Simulation summary

Crystal & Symmetry & System & Method & Result \\
\hline
anti-NiAs-type CrH & - & no spin & DFT (r2SCAN) & calculated density 6.70 g/cm3; atomisation energy per atom 2.78 eV atom⁻¹; Fermi-level density of states 0.504 per eV per atom \\
TaWTe & #129 & - & r2SCAN+rVV10 & net magnetization 0.00 μ_B/atom \\